Q: What does r2SCAN meta-GGA give for a freestanding 2.83-nm-thick (110)-oriented thin film of tetragonal copper dialuminide (space group I4/mcm) (27-atomic-layer slab, both surfaces Al-terminated, unrelaxed spacing of 0.77 Å to the subsurface Cu layer, T = 300 K, transport along [1-1-1]) (remark: not checked against measurements)?
A: The ballistic electrical conductance per unit transverse length is 31.6 G₀/nm, the ballistic electrical conductance divided by cross-section area is 0.867 ×10¹⁵ S/m², the specific ballistic conductance (G/A) divided by its bulk value is 0.908 and the conductivity normalised by its bulk value at the same constant τ is 0.768.

Task: estimate the PBEsol on rescaled r2SCAN geometries result for a free-standing 1.82 nm thick (111) film of IrAl (space group Pm-3m) (21 atomic layers, both faces Al-terminated, 300 K, current along [10-1]) (remark: not checked against measurements).
Answer: ballistic electrical conductance per unit transverse length 9.03 G₀/nm, ballistic electrical conductance divided by cross-section area 0.386 ×10¹⁵ S/m², specific ballistic conductance (G/A) divided by its bulk value 1.20 and conductivity normalised by its bulk value at the same constant τ 0.955

Task: estimate the PBEsol on rescaled r2SCAN geometries result for a freestanding 2.39-nm-thick (0001)-oriented thin film of hexagonal molybdenum phosphide (space group P-6m2) (thickness 15 atomic layers, two Mo-terminated surfaces, T = 300 K, I ∥ [11-20]) (remark: not checked against measurements).
Answer: G_ball/W (ΔEF = -0.2 eV) 19.2 G₀/nm, G_ball/W (ΔEF = -0.1 eV) 19.4 G₀/nm, G_ball/W (ΔEF = +0.1 eV) 18.0 G₀/nm and G_ball/W (ΔEF = +0.2 eV) 17.1 G₀/nm

Q: What does PBEsol on rescaled r2SCAN geometries give for a freestanding 0.67-nm-thick (110)-oriented thin film of cubic rhodium (space group Fm-3m) (thickness: 5 atomic layers, top-side adsorbate: ordered O at 9.8 atoms/nm², temperature: 300 K, transport direction: [001]) (remark: not checked against measurements; functionals differ widely on its moments)?
A: The G_ball/W (ΔEF = -0.2 eV) is 8.79 G₀/nm, the G_ball/W (ΔEF = -0.1 eV) is 8.13 G₀/nm, the G_ball/W (ΔEF = +0.1 eV) is 8.53 G₀/nm and the G_ball/W (ΔEF = +0.2 eV) is 8.24 G₀/nm.

Q: What does RPBE on rescaled r2SCAN geometries give for a freestanding 1.16-nm-thick (100)-oriented thin film of cubic tantalum (space group Im-3m) (7 atomic layers thick, [011] transport direction, T = 300 K) (remark: not checked against measurements)?
A: The ballistic electrical conductance per unit transverse length is 14.8 G₀/nm, the ballistic electrical conductance divided by cross-section area is 0.984 ×10¹⁵ S/m², the specific ballistic conductance (G/A) divided by its bulk value is 0.584 and the conductivity normalised by its bulk value at the same constant τ is 0.466.

Task: estimate the PBEsol on rescaled r2SCAN geometries result for a freestanding 0.68-nm-thick (110)-oriented thin film of cubic iridium (space group Fm-3m) (thickness: 5 atomic layers, top-side adsorbate: ordered N at 9.5 atoms/nm², temperature: 300 K, transport direction: [1-10]) (remark: not checked against measurements).
Answer: G_ball/W (ΔEF = -0.2 eV) 10.9 G₀/nm, G_ball/W (ΔEF = -0.1 eV) 11.6 G₀/nm, G_ball/W (ΔEF = +0.1 eV) 12.3 G₀/nm and G_ball/W (ΔEF = +0.2 eV) 13.0 G₀/nm

Q: What does PBEsol on rescaled r2SCAN geometries give for a free-standing 0.72 nm thick (100) film of NiAl (space group Pm-3m) (5 atomic layers, both faces Al-terminated, with 6.1 Cl atoms/nm² adsorbed in an ordered layer on the top face, 300 K, current along [010]) (remark: not checked against measurements)?
A: The ballistic electrical conductance per unit transverse length is 7.47 G₀/nm, the ballistic electrical conductance divided by cross-section area is 0.809 ×10¹⁵ S/m², the specific ballistic conductance (G/A) divided by its bulk value is 0.813 and the conductivity normalised by its bulk value at the same constant τ is 0.870.

Q: What does PBEsol + non-self-consistent spin-orbit coupling on rescaled r2SCAN geometries give for a freestanding 2.95-nm-thick (110)-oriented thin film of cubic rhodium aluminide (space group Pm-3m) (14 atomic layers thick, [1-10] transport direction, T = 300 K) (remark: not checked against measurements)?
A: The G_ball/W (ΔEF = -0.2 eV) is 13.0 G₀/nm, the G_ball/W (ΔEF = -0.1 eV) is 13.0 G₀/nm, the G_ball/W (ΔEF = +0.1 eV) is 14.9 G₀/nm and the G_ball/W (ΔEF = +0.2 eV) is 17.6 G₀/nm.